Calculated properties

Formula; Space group; Functional; Shear modulus (VRH average) [GPa]; E_Hill [GPa]; Single-crystal elastic constant C11 [GPa]; Single-crystal elastic constant C12 [GPa]; Single-crystal elastic constant C13 [GPa]; Single-crystal elastic constant C33 [GPa]
ordered Ga0.5In0.5N; No. 123; PET-OMat-S (machine-learned potential); 106.6; 265.1; 338.9; 50.53; 125.8; 266.5